Q: What does DFT (r2SCAN) give for the rubidium lutetium hafnium oxide RbLuHfO$_4$ [P2/m]?
A: The electronic permittivity is 3.15.

Q: What does DFT (r2SCAN) give for Cs2MoSe4 [Pnma]?
A: The electronic permittivity is 4.78.

Q: What does DFT (r2SCAN) give for lanthanum oxyselenide [P$\bar{3}$m1]?
A: The electronic permittivity is 5.16, the lowest optical vibration is 102 cm⁻¹ and the top vibration frequency is 524 cm⁻¹.

Q: What does DFT (r2SCAN) give for La2(SO4)3 [C2/c]?
A: The electronic permittivity is 2.74, the lowest optical vibration at Γ is 40 cm⁻¹ and the highest vibration at Γ, with the longitudinal shift is 1310 cm⁻¹.